DFT results

Crystal, Space group, Case, Theory, Result
Hf4Mn2Fe5Co, #12, -, HISS, N(E) within ~0.4 eV of EF 0.282 states/eV per atom; spin polarisation in the vicinity of the Fermi level 20.34 %; maximum spin magnetic moment on a single atom 3.379 Bohr magnetons
Co2PtPd, #123, -, optB88-vdW, N(E) within ~0.4 eV of EF 1.225 states/eV per atom; spin polarisation in the vicinity of the Fermi level -62.59 %; maximum spin magnetic moment on a single atom 1.847 Bohr magnetons
ScNi4Au, #216, -, HSE06, N(E) within ~0.4 eV of EF 0.512 states/eV per atom
TaIr2Cu, #123, "neutral copper vacancy, 32-atom cell", HISS, N(E) within ~0.4 eV of EF 0.148 states/eV per atom